{"formula": "monoclinic Ta₂VBi", "sg": "P2₁/m, No. 11", "xc": "r²SCAN+rVV10", "crystal density [g/cm³]": 12.10, "E_hull (compound itself excluded from the hull) [meV/atom]": 90, "cohesion energy [eV atom⁻¹]": 6.00, "Fermi-level density of states [per eV per atom]": 0.84}
{"formula": "monoclinic ZnIn₂SiN₄", "sg": "Pc, No. 7", "xc": "r2SCAN meta-GGA", "average volume per atom [Å³ per atom]": 13}
{"formula": "Sc2Ge2Te5", "sg": "C2/m", "xc": "r²SCAN+rVV10", "average volume per atom [Å³ per atom]": 29}
{"formula": "dehydrated dioptase (copper(II) metasilicate)", "xc": "r²SCAN+U+rVV10", "crystal density [g/cm³]": 2.99, "E_hull (compound itself excluded from the hull) [meV/atom]": 62}